When Cd3PbS2Te2 (space group R3m) (on the lattice of Cd3HgS2Te2) is calculated with HISS+SOC, the calculated bandgap is 1.31 eV.

We ran HSE06 on Dy4Se3Si (space group No. 139) and found that its calculated bandgap is 0.00 eV.

When C6H3F3 (space group No. 15) is calculated with r2SCAN0, the calculated bandgap is 6.47 eV.

When C12H8AuN5O3 (space group No. 5) is calculated with HSE06+D3, the calculated bandgap is 2.75 eV.

Measurements on Co2Ge (hexagonal, P63/mmc) find a band gap of 0 eV (metallic, no gap). We ran HSE12s on Co2Ge (space group No. 62) (no spin) and found that its calculated bandgap is 0.00 eV.

We ran HSE06 on Co2PdPt (space group No. 123) (+0.5% uniaxial strain along [001]) and found that its calculated bandgap is 0.00 eV.

When Ag2AlGaTe6Zn2 (space group No. 1) is calculated with DD-RSH-CAM+SOC, the calculated bandgap is 1.24 eV.

We ran HSE06+D3 on In3GaSe3S (space group Cm) (-1% biaxial strain in the (100) plane) and found that its calculated bandgap is 1.69 eV.